Calculated properties

HfZr₅In₆ in Immm, Nb(Zr) (site 3 of 3), sublattice concentration 1/15
functional: r²SCAN
ΔE_sub: 0.79 eV

beryllium diphosphide in C2/c, In(P) (site 2 of 5), sublattice concentration 1/32
functional: r²SCAN
ΔE_sub: 2.37 eV

TaNb2AlB8 in P6/mmm, S substituting for B (site 2 of 2), 1 in 32
functional: GGA-PBEsol
ΔE_sub: 3.67 eV

beta′-molybdenum trioxide, Te(Mo) (site 1 of 2), sublattice concentration 1/8
functional: r²SCAN
remark: doubtful: the cell isn't fully relaxed
ΔE_sub: 4.96 eV

BiSb2GaTe6 in P1, Se substituting for Te (site 2 of 6), 1 in 18
functional: r2SCAN+rVV10
remark: doubtful: the cells may differ in a second way, such as a distortion that only some of them made, so their differences needn't come from the stated change
ΔE_sub: -0.73 eV

Zr₃Ta₂Ge₃ in P6₃/mcm, Nb(Zr), sublattice concentration 1/12
functional: r2SCAN+rVV10
remark: doubtful: it includes the strain energy of another functional's geometry
ΔE_sub: 0.95 eV

Tl₂GeSe₃ in P1̄, S(Se) (site 2 of 3), sublattice concentration 1/18
functional: PET-MAD-S 1.6 (machine-learned potential)
ΔE_sub: -0.10 eV

PbTe₃ in P4/nmm, Se(Te) (next to 6 Te), sublattice concentration 1/24
functional: HSE
remark: doubtful: it includes the strain energy of another functional's geometry
ΔE_sub: 0.05 eV